Compound  Space group  System  Theory  Remark  Result
Ru4FeAl5  P4/mmm  neutral Ru-on-Al antisite (site 1 of 3), 40-atom cell  PBEsol+DMFT  -  largest lasting moment of a d shell in the paramagnet 1.426 μB; largest instantaneous moment of a d shell 2.063 μB
(11-20)-oriented hexagonal Ti₄SbN₂S surface  P-6m2  4.8 Å slab  r2SCAN+D3(BJ)  -  density of states within about 0.2 eV of the Fermi level 0.544 states/eV per atom
orthorhombic TaTe₅  Cmcm  -  r2SCAN+D3(BJ)-ATM  -  density of states within about 0.4 eV of the Fermi level 0.447 states/eV per atom
cubic SrCa₃Pt  Pm-3m  Ag_{Pt} defect, with 12.5% silver  v2-sregTM  -  density of states within about 0.4 eV of the Fermi level 0.719 states/eV per atom
V₂Ru  -  (0001)-oriented film, slab thickness ca. 13 Å, Miller indices {111} in the underlying cubic lattice, Ta substitution at the outermost V positions  LDA  -  density of states within about 0.2 eV of the Fermi level 0.815 states/eV per atom
Sr2MgZn  P4/mmm  (110) surface, 5.5 Å film  rev-vdW-DF2  doubtful  density of states within about 0.2 eV of the Fermi level 0.850 states/eV per atom
Si2GeSn  P1  As substituting for Sn (next to 4 Si), 1 in 8  MACE-MPA-0 (machine-learned potential)  -  substitution energy -0.5 eV
triclinic ZnCu₂Al₂Te₆  P1  -  HSEsol  -  theoretical band gap 0.0 eV